Crystal; Symmetry; System; Functional; Remark; Result; measured
BrCl₂CsPb; No. 123; -; DFT (PBE); -; direction-averaged hole mass mh (harmonic mean) 0.192 m_0; -
CdMgO₄Zn₂; No. 156; biaxially strained by +1.5% in the (0001) plane; PBE+D3(BJ); -; direction-averaged hole mass mh (harmonic mean) 0.602 m_0; -
As₄O₃S₃; No. 5; -; r2SCAN+D3(BJ)-ATM; -; direction-averaged hole mass mh (harmonic mean) 1.653 m_0; -
C₂Cs₂Pt; No. 164; -; AM05; doubtful; direction-averaged hole mass mh (harmonic mean) 0.361 m_0; -
GeSi7C8; Pm; on the lattice of SnSi7C8; DFT (r2SCAN); -; direction-averaged hole mass mh (harmonic mean) 0.631 m_0; -
LiNaO₆Ta₂; No. 25; -; DFT (PBE); doubtful; direction-averaged hole mass mh (harmonic mean) 1.742 m_0; -
SnSi6C7; I-4m2; +2% biaxial strain in the (001) plane; DFT (PBE); -; "direction-averaged hole mass mh (harmonic mean) 0.600 m_0; elastic strain energy 10.33 meV atom⁻¹; average in-plane normal stress (+ tensile, − compressive) 7.239 GPa"; -
InAl2N3; Cmc21; on the lattice of YAl2N3; DFT (PBEsol); -; direction-averaged hole mass mh (harmonic mean) 0.539 m_0; -
ε-Ag₂O₁₁V₄; -; uniaxial [001] strain of +1.5%; DFT (PBE); doubtful; direction-averaged hole mass mh (harmonic mean) 1.988 m_0; -
CdZnSe2; P63mc; -3% biaxial strain in the (0001) plane; vdW-DF-C09; -; direction-averaged hole mass mh (harmonic mean) 0.222 m_0; -
Al₃B₅N₈; No. 8; -; DFT (PBEsol); doubtful; direction-averaged hole mass mh (harmonic mean) 0.716 m_0; -
H₂O; No. 102; +3.6% strain along the [001] axis, no transverse cell relaxation; r2SCAN+D3(BJ); -; "direction-averaged hole mass mh (harmonic mean) 2.401 m_0; elastic strain energy 0.225 meV atom⁻¹; axial stress under uniaxial loading (tensile positive) 1.389 GPa"; -
CsF₁₃Sb₄; No. 82; -; DFT (r2SCAN); -; direction-averaged hole mass mh (harmonic mean) 6.710 m_0; -
Mo₄SSe₇; No. 156; -; vdW-DF-C09; -; direction-averaged hole mass mh (harmonic mean) 1.018 m_0; -
CSi; No. 194; -; GLLB-SC; -; direction-averaged hole mass mh (harmonic mean) 0.732 m_0; CSi (phase not stated): hole mass = 1 m_e
GeN₈Sn₅; No. 6; -; DFT (PBEsol); doubtful: the gap is so narrow that the bands may be inverted; direction-averaged hole mass mh (harmonic mean) 2.126 m_0; -
Bi₃InS₃Se₃; No. 160; -; DFT (LDA); -; direction-averaged hole mass mh (harmonic mean) 0.616 m_0; -
In3GaSe4; P3m1; -1% uniaxial strain along [11-20]; PBE+D3(BJ); -; "direction-averaged hole mass mh (harmonic mean) 0.146 m_0; elastic strain energy 0.639 meV atom⁻¹; axial stress under uniaxial loading (tensile positive) -0.627 GPa"; -
Pb2GeSiO8; C2/m; on the lattice of Sn2GeSiO8; mBJ; -; direction-averaged hole mass mh (harmonic mean) 0.863 m_0; -
K₂O₅Si₂; No. 88; +2% biaxial strain in (110), no Poisson relaxation; PBE+D3; doubtful; direction-averaged hole mass mh (harmonic mean) 5.210 m_0; -
AlGaInO₆Y; No. 146; biaxially strained by +0.5% in the (0001) plane; DFT (r2SCAN); -; "direction-averaged hole mass mh (harmonic mean) 2.100 m_0; elastic strain energy 0.734 meV atom⁻¹; average in-plane normal stress (+ tensile, − compressive) 2.208 GPa"; -
HfS₆Ti; -; ultrathin sheet, under an in-plane biaxial strain of -1%; DFT (PBE); -; direction-averaged hole mass mh (harmonic mean) 0.405 m_0; -
AlGa₂N₃; No. 156; uniaxial [112̄0] strain of -3%; DFT (PBEsol); -; "direction-averaged hole mass mh (harmonic mean) 0.587 m_0; elastic strain energy 9.857 meV atom⁻¹; axial stress under uniaxial loading (tensile positive) -9.521 GPa"; -
O₆Sn₂TiZr; No. 160; -; PW91; -; direction-averaged hole mass mh (harmonic mean) 0.781 m_0; -